DFT results

With LDA, we obtain for the (100) surface of Mg5HfAu6 (space group C2/m) (7.0 Å film) a WF of 4.30 eV.
Calculations on VCrRh10 (space group Cm) with GAM yield a density of electronic states g(E) within roughly 0.4 eV on either side of the Fermi level of 1.251 states/eV per atom.
Calculations on NaLiMgCoF6 (space group R3) with mBEEF (remark: doubtful: the cell isn't fully relaxed) yield an atomic volume of 11.0 A^3/atom.
Calculations on Pd$_6$Cu$_5$Ge (010) (space group Cmmm) (thickness t = 18.9 Å) with PBEsol (remark: doubtful) yield a density of electronic states g(E) within roughly 0.2 eV on either side of the Fermi level of 0.330 states/eV per atom.